We ran PET-OMat-S (machine-learned potential) on LiNbPtCd [F-43m] and found that its G_VRH is 55.15 GPa, its modulus of elasticity (Hill average) is 145.7 GPa, its C11 is 174.1 GPa, its C12 is 115.8 GPa, its C44 is 84.40 GPa and its ν_VRH is 0.321.
When CsRb2TlCl6 [R3] is calculated with SG4, the G_VRH is 4.47 GPa, the modulus of elasticity (Hill average) is 11.99 GPa, the C11 is 21.22 GPa, the C12 is 12.58 GPa and the C13 is 9.55 GPa.
We ran PBEsol on CuHg2GaTeS3 [P1] and found that its G_VRH is 21.99 GPa, its modulus of elasticity (Hill average) is 59.11 GPa, its frequency of the highest optical mode at Γ in the computed cell is 325.8 1/cm, its enthalpy of mixing ΔH_mix from the I-4 end members CuHg2GaTe4 and CuHg2GaS4 is 21.64 meV/atom, its ν_VRH is 0.344 and its longitudinal acoustic velocity (polycrystalline average) is 3.716 km/s.
We ran PET-OMAD-S (machine-learned potential) on In3AsSb2 [P3m1] and found that its G_VRH is 21.31 GPa, its modulus of elasticity (Hill average) is 55.16 GPa, its C11 is 76.73 GPa, its C12 is 29.60 GPa, its C13 is 26.63 GPa and its C33 is 83.55 GPa.
We ran PET-MAD-S 1.6+D3(BJ) (machine-learned potential) on CaMgSi [F-43m] and found that its G_VRH is 32.51 GPa, its modulus of elasticity (Hill average) is 80.23 GPa, its C11 is 111.2 GPa, its C12 is 19.79 GPa, its C44 is 25.82 GPa and its ν_VRH is 0.234.
We ran MACE-MPA-0 (machine-learned potential) on Hf2GaC [P63/mmc] and found that its G_VRH is 81.26 GPa, its modulus of elasticity (Hill average) is 200.9 GPa, its C11 is 258.9 GPa, its C12 is 90.67 GPa, its C13 is 74.73 GPa and its C33 is 170.6 GPa.
When Hf3GeO8 [P-43m] is calculated with PET-OMAD-S (machine-learned potential), the G_VRH is 94.60 GPa, the modulus of elasticity (Hill average) is 250.8 GPa, the C11 is 391.6 GPa, the C12 is 164.2 GPa, the C44 is 83.64 GPa and the ν_VRH is 0.326.
We ran PET-OMAD-S (machine-learned potential) on YPd2Si2 [I4/mmm] and found that its G_VRH is 52.53 GPa, its modulus of elasticity (Hill average) is 139.3 GPa, its C11 is 190.9 GPa, its C12 is 77.35 GPa, its C13 is 118.7 GPa and its C33 is 208.7 GPa.
We ran MACE-MPA-0 (machine-learned potential) on Mg5TiAl2 [C222] and found that its G_VRH is 25.15 GPa, its modulus of elasticity (Hill average) is 65.47 GPa, its frequency of the highest optical mode at Γ in the computed cell is 267.9 1/cm, its enthalpy of mixing ΔH_mix from the I4/mmm end members Ti3Al and Mg3Al is 55.14 meV/atom, its ν_VRH is 0.302 and its longitudinal acoustic velocity (polycrystalline average) is 6.166 km/s.
We ran SevenNet-l3i5 (machine-learned potential) on YScAg2Ge2 [P3m1] and found that its G_VRH is 34.80 GPa, its modulus of elasticity (Hill average) is 92.02 GPa, its C11 is 149.6 GPa, its C12 is 82.48 GPa, its C13 is 59.57 GPa and its C33 is 100.3 GPa.
When TaZrVN3 [P-6] is calculated with SevenNet-0 (machine-learned potential), the G_VRH is 58.05 GPa, the modulus of elasticity (Hill average) is 161.2 GPa, the C11 is 276.0 GPa, the C12 is 185.3 GPa, the C13 is 198.0 GPa and the C33 is 550.9 GPa.
We ran MACE-MPA-0 (machine-learned potential) on ZrVCo [Imma] and found that its G_VRH is 49.03 GPa, its modulus of elasticity (Hill average) is 133.0 GPa, its frequency of the highest optical mode at Γ in the computed cell is 212.2 1/cm, its ν_VRH is 0.356, its longitudinal acoustic velocity (polycrystalline average) is 5.464 km/s and its isotropic aggregate V_S is 2.581 km/s.
When GeB2ZrS3O3 [P1] is calculated with MACE-MPA-0 (machine-learned potential), the G_VRH is 16.76 GPa, the modulus of elasticity (Hill average) is 41.75 GPa, the ν_VRH is 0.245, the longitudinal acoustic velocity (polycrystalline average) is 3.973 km/s, the isotropic aggregate V_S is 2.307 km/s and the elastic-constant Debye temperature T_D is 294.2 K.
When NiAgIn4 [P4/mmm] is calculated with PET-OMat-S (machine-learned potential), the G_VRH is 25.52 GPa, the modulus of elasticity (Hill average) is 65.96 GPa, the C11 is 90.25 GPa, the C12 is 36.52 GPa, the C13 is 37.78 GPa and the C33 is 73.86 GPa.
When ordered RbNa0.5Li0.5ZnSe2 [C222] is calculated with PBEsol, the G_VRH is 14.53 GPa, the modulus of elasticity (Hill average) is 36.74 GPa, the ν_VRH is 0.264, the longitudinal acoustic velocity (polycrystalline average) is 3.238 km/s and the isotropic aggregate V_S is 1.833 km/s.
When ReFePt [P3m1] is calculated with PET-OMat-S (machine-learned potential) (remark: not the ground state), the G_VRH is 95.15 GPa, the modulus of elasticity (Hill average) is 231.7 GPa, the C11 is 250.6 GPa, the C12 is 72.89 GPa, the C13 is 61.66 GPa and the C33 is 344.8 GPa.